HISS predicts that tetragonal NiIrZrSi$_2$ (space group I-4m2) has a C$_{33}$ of 410.4 GPa, a C$_{44}$ of 101.9 GPa, a Voigt-Reuss-Hill Poisson ratio ν$_{VRH}$ of 0.280, a longitudinal sound velocity v$_l$ (polycrystalline) of 6.352 km s⁻¹, a transverse wave speed c$_T$ in a polycrystalline solid of 3.514 km s⁻¹ and a Debye temperature Θ$_D$ from the average sound velocity of 481.3 K.
r²SCAN gives 4H-SiC (space group P6$_3$mc) (under 2.5 GPa) a C$_{33}$ of 593.3 GPa, a C$_{44}$ of 174.6 GPa, a Voigt-Reuss-Hill Poisson ratio ν$_{VRH}$ of 0.163, a longitudinal sound velocity v$_l$ (polycrystalline) of 12.53 km s⁻¹, a transverse wave speed c$_T$ in a polycrystalline solid of 7.950 km s⁻¹ and a Debye temperature Θ$_D$ from the average sound velocity of 1200 K. In the lab, SiC (4H, P63mc) at ambient pressure shows a Poisson's ratio of 0.14, a longitudinal speed of sound of 13.5 km/s and a Debye temperature of 1300 K (300 K). In the lab, SiC (hexagonal (4H, 6H), P63mc) at ambient pressure shows a C33 of 565 GPa (single crystal, one value given for both 4H and 6H) and a C44 of 169 GPa (single crystal, one value given for both 4H and 6H). In the lab, SiC (phase not stated) at ambient pressure shows a transverse speed of sound of 7750 m/s (ceramic, ultrasonic pulse-echo).
PBEsol gives rhombohedral GaScF$_6$ (space group R-3) a C$_{33}$ of 80.32 GPa, a C$_{44}$ of 35.27 GPa, a Voigt-Reuss-Hill Poisson ratio ν$_{VRH}$ of -0.070, a longitudinal sound velocity v$_l$ (polycrystalline) of 4.055 km s⁻¹, a transverse wave speed c$_T$ in a polycrystalline solid of 2.960 km s⁻¹ and a Debye temperature Θ$_D$ from the average sound velocity of 393.8 K.
PBEsol gives tetragonal ordered Rb$_{0.5}$K$_{0.5}$LiTe (space group P4mm) a C$_{33}$ of 29.68 GPa, a C$_{44}$ of 9.34 GPa, a Voigt-Reuss-Hill Poisson ratio ν$_{VRH}$ of 0.258, a longitudinal sound velocity v$_l$ (polycrystalline) of 3.156 km s⁻¹, a transverse wave speed c$_T$ in a polycrystalline solid of 1.801 km s⁻¹ and a Debye temperature Θ$_D$ from the average sound velocity of 191.4 K.
PBEsol gives hexagonal Hf$_2$CAs (space group P6$_3$/mmc) a C$_{33}$ of 307.1 GPa, a C$_{44}$ of 158.4 GPa, a Voigt-Reuss-Hill Poisson ratio ν$_{VRH}$ of 0.273, a longitudinal sound velocity v$_l$ (polycrystalline) of 5.092 km s⁻¹, a transverse wave speed c$_T$ in a polycrystalline solid of 2.844 km s⁻¹ and a Debye temperature Θ$_D$ from the average sound velocity of 378.5 K.
PBEsol gives HfZr2Al (space group P4/mmm) a C$_{33}$ of 164.2 GPa, a C$_{44}$ of 86.09 GPa, an intraband plasma frequency ω$_p$ (isotropic average) of 3.757 eV, an unscreened plasma energy in the basal plane of 3.860 eV, a bare c-axis plasma frequency ω$_p$,c of 3.542 eV and a directionally averaged resistivity–mean free path product of 14.46 10⁻¹⁶ Ω m².
HSE06 gives CsMgN3O6 (space group R3) a C$_{33}$ of 59.82 GPa, a C$_{44}$ of 12.63 GPa, a Voigt-Reuss-Hill Poisson ratio ν$_{VRH}$ of 0.273, a longitudinal sound velocity v$_l$ (polycrystalline) of 3.881 km s⁻¹, a transverse wave speed c$_T$ in a polycrystalline solid of 2.169 km s⁻¹ and a Debye temperature Θ$_D$ from the average sound velocity of 297.6 K.
r²SCAN predicts that tetragonal TaTi$_2$N$_3$ (space group I4/mmm) has a C$_{33}$ of 660.7 GPa, a C$_{44}$ of 143.8 GPa, a Voigt-Reuss-Hill Poisson ratio ν$_{VRH}$ of 0.256, a longitudinal sound velocity v$_l$ (polycrystalline) of 7.906 km s⁻¹, a transverse wave speed c$_T$ in a polycrystalline solid of 4.528 km s⁻¹ and a Debye temperature Θ$_D$ from the average sound velocity of 695.9 K.